Calculated properties

Calculations on SnGeSb₂Te₅ (Cm) with MACE-MPA-0 (machine-learned potential) yield a mean atomic volume of 33.7 Å³ per atom.
With revPBE+D3, we obtain for the (110) surface of zinc-blende CdTe (F-43m) (13.6 Å film) (remark: doubtful: it includes the strain energy of another functional's geometry) a specific surface energy of 0.41 J m⁻².